{"formula": "PbFCl-type neodymium oxide chloride", "case": "wavelength: 160, thickness: 2000, diameter: 50, bias: 3, gap: HSE06, bands: semilocal", "xc": "AMSET (on r2SCAN's bands)", "electron mobility in the photodiode [cm2/V·s]": 26.3, "μp in the photodiode [cm2/V·s]": 1.9}
{"formula": "rhombohedral Mg1 Ni4 O8", "sg": "#166", "xc": "r2SCAN+U", "bulk modulus B0 [GPa]": 118}
{"formula": "Sc6AsSe5", "sg": "C2/m", "case": "(10-1) surface", "xc": "r2SCAN", "specific surface energy [J m⁻²]": 0.55}
{"formula": "hexagonal Pu2 Sn1", "sg": "#194", "xc": "r2SCAN", "enthalpy of formation [eV per atom]": -0.59}
{"formula": "cubic bismuth orthogermanate", "sg": "#220", "xc": "r2SCANh", "computed minimum direct energy gap [eV]": 5.00, "computed Eg (with SOC) [eV]": 4.50, "mass density [g/cm3]": 7.09, "decomposition energy (negative if stable) [meV per atom]": -29, "experiment": "band gap = 4.1 eV (eulytite, 298 K, approximate), band gap = 4.1 eV (eulytite, 298 K, approximate value), density = 7.13 g/cm³ (undoped)"}
{"formula": "HoPtGa", "sg": "Pnma", "xc": "r2SCAN", "mass density [g/cm3]": 12.47, "decomposition energy (negative if stable) [meV per atom]": -69, "total DOS at the Fermi energy [per eV per atom]": 0.47}
{"formula": "monoclinic C5 Hf6", "sg": "#12", "xc": "r2SCAN", "G-modulus [GPa]": 166, "Young's modulus (Y) [GPa]": 394}
{"formula": "cubic In3 S4", "sg": "#227", "xc": "r2SCAN", "ρ(300 K) for 8 nm × 8 nm wire (r2SCAN, SOC-corrected where applicable) [μΩ cm]": 165.5, "Drude relaxation time at 300 K (r2SCAN, with any spin-orbit correction) [fs]": 2.7, "phonon-limited resistivity at 77 K from the Ziman formula (r2SCAN, including any spin-orbit correction) [μΩ cm]": 27.90, "ħω_p (r²SCAN) [eV]": 3.55, "phonon-limited TCR at 300 K (r2SCAN, including any SOC correction) [% per K]": 0.352, "maximum-to-minimum directional resistivity ratio from r2SCAN with any spin-orbit coupling correction": 1.00}
{"formula": "Li4Ni3Ti3Sb2O16", "sg": "P1", "xc": "r2SCAN+U", "mass density [g/cm3]": 4.84}
{"formula": "monoclinic ordered AgGaTe0.5S1.5", "sg": "#5", "xc": "r2SCAN+rVV10", "bulk modulus B0 [GPa]": 60}
{"formula": "Fe2MnAl", "sg": "I4/mmm", "xc": "r2SCAN", "volume per atom [A^3/atom]": 12.7}
{"formula": "Y3Cu5", "sg": "Cmcm", "case": "(041) surface", "xc": "r2SCAN", "work function Φ [eV]": 3.11}
{"formula": "orthorhombic Cd1 O5 Ti2", "sg": "#63", "xc": "HSE06, on the structure from r2SCAN+rVV10, of the electrons alone, at long wavelengths", "optical birefringence from the HSE06 hybrid functional": 0.068, "n (HSE06)": 2.154}
{"formula": "tetragonal Au1 Hf2", "sg": "#139", "xc": "r2SCAN", "enthalpy of formation [eV per atom]": -0.46}
{"formula": "trigonal Ca3 O11 Ta6", "sg": "#164", "xc": "r2SCAN+rVV10", "largest longitudinal-mode acousto-optic figure of merit [10⁻¹⁵ s³/kg]": 2.31, "Brillouin figure (n⁷p²/ρv)_max [10⁻⁹ m² s/kg]": 81.0, "pressure coefficient of the mean refractive index [10⁻³ per GPa]": 2.06, "maximum stress-optic coefficient [per TPa]": 4.37}
{"formula": "cubic Ga2 In6 O8 Pt1(110) slab", "sg": "#225", "xc": "r2SCAN", "specific surface energy [J m⁻²]": 0.90}